DFT results

| Formula | Case | Functional | Remark | Result |
|---|---|---|---|---|
| reaction Mo(N(CH3)2)(NH)* → Mo(HN(CH3)2)N* on Mo/N-terminated β-Mo2N(001) | - | harmonic transition-state theory on r2SCAN+rVV10//rev-vdW-DF2 | the same calculation in rev-vdW-DF2 missed its lab check on barriers; the program warned about an electronic state | log₁₀ of the backward rate constant k_b (s⁻¹) at 300 °C 0.6 |
| zincblende SiC | cobalt-for-carbon substitution (CoC) | G0W0 from r2SCAN + r2SCAN relaxation energies | less sure for a partly filled d or f shell; not converged with the cell's size; not checked against measurements | E(+1/+2) - E_VBM 0.64 eV |
| reaction Ta(CH3)3Cl2* + H* → Ta(CH3)2Cl2* + CH4* on Al-terminated Al3Ta(110) | - | RPBE//rev-vdW-DF2 | an adsorbed state has a lower form, perhaps behind a barrier; a lower minimum lies just before the saddle | E_act vs. separately adsorbed reactants 0.73 eV |
| reaction Al(iPr-amd)(CH3)* → Al(iPr-amd)* + CH3* on Al/Ni-terminated NiAl(110) | iPr-amd: N,N'-diisopropylacetamidinate | r2SCAN+rVV10//rev-vdW-DF2 | this method puts whole depositions too far uphill | reaction energy relative to isolated adsorbed species, without coadsorbate interactions 0.21 eV |
| a free-standing (110) film of 4 cation layers cut from rutile (P42/mnm) TiO2 | 2×1 cell, with 2 × (O replaced by NH) on each face per 38 Å² cell | r2SCAN+rVV10 | not checked against measurements; these methods wrongly put other TiO2 phases below rutile | energy relative to the bulk rutile (P42/mnm) phase and free NH3 and H2O at 0 K 507.2 meV per cation |
| Ga_Al defect in the topmost plane of the Al-terminated (110) surface of Al3Ti | - | rev-vdW-DF2 | this method missed its lab check on pure metals | substitution energy E_sub with GaH3 gas minus 3/2 H2 as the Ga reservoir and solid Al as the Al reservoir -1.72 eV; segregation energy E_seg with respect to the same type of site at a depth of 5.4 Å (negative if this site is favoured) -0.24 eV |
| Cu-for-Al substitution at the (101)[010] symmetric tilt grain boundary in the θ phase CuAl2 | one antisite per 0.92 nm² of boundary area | RPBE | not checked against measurements; a lower structure of the clean boundary exists | minimum segregation energy over all sites, relative to a substitutional site in bulk CuAl2 (negative if bound) -0.48 eV |
| substitutional defect Si_S in an unsupported 1T-SnS2 sheet one monolayer thick | - | r2SCAN+rVV10 | such values missed their lab check | E(−2/−1) - E_VBM 2.48 eV; E_CBM - E(−2/−1) -0.53 eV; absolute (-1/-2) transition level (vacuum level = 0) -4.63 eV |